Calculated properties

Calculations on the band of the C-C stretch of CH2 bonded to C and Ru (mixed with the umbrella of CH3 bonded to C; scissor of CH2 bonded to C and Ru; the higher in wavenumber of 2 such; one mode per cell) at the reacting site after the step Ru(dmbd)(CO)3 → Ru(dmbd)(CO)2* + CO (dmbd = 2,3-dimethylbutadiene) on NH2/NH-terminated β-Si3N4(0001) (6.0 NH2 nm⁻², 6.0 NH nm⁻²) (cell area 1.5 nm²) with r²SCAN+rVV10 (remark: not checked against measurements; the product may have lower forms) yield an IR intensity per cell from the dynamic dipole normal to the surface of 0.1 km/mol.
Calculations on Zn diffusing by the vacancy mechanism in Ni2Al3 (space group P-3m1) (substitutional on the Al site, paired with V_Al) with RPBE on r²SCAN geometries (remark: not checked against measurements; an upper bound; activation energies built on it missed their lab check) yield a migration barrier within the (001) plane of 0.67 eV, an upper-bound activation energy for migration in three dimensions of 1.00 eV and a highest saddle-point energy for solute jumps, relative to the most stable solute–vacancy pair of 0.51 eV.